With ωB97M-V without VV10//ωB97X-D3(BJ), we obtain for gaseous Si(SiH3)F (name: fluoro(silyl)silicon) a dipole moment of 0.96 D.

With PBE0-D3(BJ), we obtain for gaseous AlH2(N(CH3)2) a dipole moment of 0.97 D, a HOMO energy of -6.48 eV, a theoretical HOMO-LUMO gap of 5.61 eV, a zero-point energy of 251.5 kJ/mol and a standard entropy at 298 K of 313 J/(mol K).

Calculations on gaseous SiH(NH2)3 with ωB97X-D3(BJ) yield a dipole moment of 1.11 D.

With ωB97M-V without VV10//ωB97X-D3(BJ), we obtain for gaseous Rh(MeCp)2 (name: bis(methylcyclopentadienyl)rhodium) a dipole moment of 0.52 D.

With ωB97M-V without VV10//ωB97X-D3(BJ), we obtain for gaseous GaCl2(NEtMe) (name: dichloro(ethylmethylamido)gallium) a dipole moment of 2.72 D.

With scalar-relativistic r²SCAN, we obtain for the isolated neutral Zr–Sb diatomic system (lowest electronic state found, positive when Sb carries the partial positive charge) a dipole moment (2.4 Å apart) of -5.13 D.

Calculations on gaseous GaMe(O2CH) (name: (formato)(methyl)gallium) with ωB97M-V without VV10//ωB97X-D3(BJ) yield a dipole moment of 0.47 D.

Calculations on the isolated neutral Zn–Ga diatomic system (lowest electronic state found, positive when Ga carries the partial positive charge) with scalar-relativistic r²SCAN yield a dipole moment (0.25 Å apart) of -0.55 D, a dipole moment (0.3 Å apart) of 0.08 D, a dipole moment (0.35 Å apart) of 0.00 D, a dipole moment (0.4 Å apart) of 0.03 D, a dipole moment (0.45 Å apart) of 0.31 D and a dipole moment (0.5 Å apart) of 0.87 D.

With PBE0-D3(BJ), we obtain for gaseous AlBrI2 a dipole moment of 0.34 D, a HOMO energy of -7.90 eV, a theoretical HOMO-LUMO gap of 6.03 eV, a zero-point energy of 8.3 kJ/mol and a standard entropy at 298 K of 368 J/(mol K).

Calculations on gaseous CH3C(CH2)NCCH2 with PBE0-D3(BJ) yield a dipole moment of 1.53 D, a HOMO energy of -6.74 eV, a theoretical HOMO-LUMO gap of 5.79 eV, a zero-point energy of 277.2 kJ/mol and a standard entropy at 298 K of 334 J/(mol K).

Calculations on the isolated neutral Si–Re diatomic system (lowest electronic state found, positive when Re carries the partial positive charge) with scalar-relativistic r²SCAN yield a dipole moment (1.2 Å apart) of 1.89 D, a dipole moment (1.3 Å apart) of -1.08 D, a dipole moment (1.4 Å apart) of -0.53 D, a dipole moment (1.5 Å apart) of 0.13 D, a dipole moment (1.6 Å apart) of 0.90 D and a dipole moment (1.8 Å apart) of 1.76 D.

With ωB97M-V without VV10//ωB97X-D3(BJ), we obtain for gaseous Ru(OH)3 (name: trihydroxoruthenium) a dipole moment of 1.24 D.